| compound | system | theory | remark | ground-state q_Bader(C) [e] | Bader charge on core-ionised C, counting the hole's positive charge [e] | increase in the adsorbate's Bader electron population with the core hole (an overestimate of the charge transfer) |
|---|---|---|---|---|---|---|
| amorphous SiO2 surface at a coverage of 4.1 OH per nm² | C atom (in a molecule with no bond to the surface; bonded to 2 C and N) of intact adsorbed aniline, surface coverage 0.69 nm⁻² | r2SCAN on r2SCAN+rVV10 geometries | one small patch, and a learned potential made the glass; the surface is metastable, as it has a lower form | 0.24 | -0.85 | 0.08 |